1. cubic Y<sub>2</sub>O<sub>3</sub>(110)/cubic AlP(110) junction: r2SCAN+rVV10 separation work 2.12 J m-2, d<sub>min</sub> (film–substrate) 1.78 Å, interfacial dipole shift -2.96 eV
2. HfO<sub>2</sub>(110) [Pca2<sub>1</sub>]/monoclinic Cu<sub>2</sub>GeS<sub>3</sub>(010) interface: r2SCAN+rVV10 with HSE06 band edges ΔE<sub>v</sub> (HfO<sub>2</sub> relative to Cu<sub>2</sub>GeS<sub>3</sub>) -3.22 eV, ΔE<sub>c</sub> (HfO<sub>2</sub> relative to Cu<sub>2</sub>GeS<sub>3</sub>) 1.59 eV